Calculated properties

Ru₃Ga₂B₂ in Cmmm, +2.4% uniaxial deformation along [001] by PBEsol -> DOS within ~0.2 eV of EF 0.527 states/eV per atom, E_strained − E_unstrained 5.589 meV atom⁻¹, uniaxial stress (tension positive) 5.189 GPa